Within r²SCAN+D3(BJ)-ATM, a (010)-oriented surface of Ag₂SiTe₃ (space group Cc) (6.6 Å thick film) is found to have an ionization energy of 5.4 eV.